Calculated properties

the bond-breaking step (CH3)2NNH2* → CH3N(CH2)NH2* + H* on fluorine-precovered molybdenum (110), 10.7 F nm⁻² (1.12 nm² of surface per periodic cell) was studied in harmonic transition-state theory on optB88-vdW//rev-vdW-DF2 (remark: the same calculation in rev-vdW-DF2 missed its lab check on clean surfaces' barriers; the layer has a lower arrangement that the search missed; the barrier may be too high, as the path starts above the reactants' lowest state; the layer rearranges into a higher form than its reference, and a lower one may exist; any barrier to entering the layer is left out; may be too fast, as any rise to the separated fragments isn't counted), where its log10 of the reaction probability per collision from the gas (300 °C, if the layer doesn't block it) equals 0.0.
Within harmonic transition-state theory on RPBE//rev-vdW-DF2, the surface reaction CH3CH2I(ads) → CH3CHI(ads) + H(ads) on Ir(111) precovered with 1.9 ethylcyclopentadienyl groups per nm² (1.61 nm² of surface per periodic cell) (remark: any barrier to entering the layer is left out; may be too fast, as any rise to the separated fragments isn't counted; a reactant or product has no intact minimum) is found to have a log10 of the reaction probability per collision from the gas (300 °C, if the layer doesn't block it) of -17.8.
Within harmonic transition-state theory on RPBE//rev-vdW-DF2, the reaction Ru(acac)2(CO)2* → Ru(acac)2(CO)* + CO* on Ru(0001) precovered with 7.5 O per nm² (1.59 nm² cell, acac: acetylacetonate) (remark: any barrier to entering the layer is left out; may be too fast, as any rise to the separated fragments isn't counted) is found to have a log10 of the reaction probability per collision from the gas (300 °C, if the layer doesn't block it) of -28.1.
the reaction Ru(tmm)(CO)3* → Ru(CO)3* + tmm* on Al-terminated RuAl(100) precovered with 14.9 Al per nm² (1.61 nm² cell, tmm: trimethylenemethane) was studied in harmonic transition-state theory on r²SCAN+rVV10//rev-vdW-DF2 (remark: the same calculation in rev-vdW-DF2 missed its lab check on clean surfaces' barriers; the barrier may be far too high, as the path may not begin at the reactant's lowest pose; the surface itself rearranges; the layer is metastable; the path may rise further; only an estimate, as no saddle converged; may be too fast, as any rise to the separated fragments isn't counted), where its log10 of the reaction probability per collision from the gas (300 °C) equals 0.0.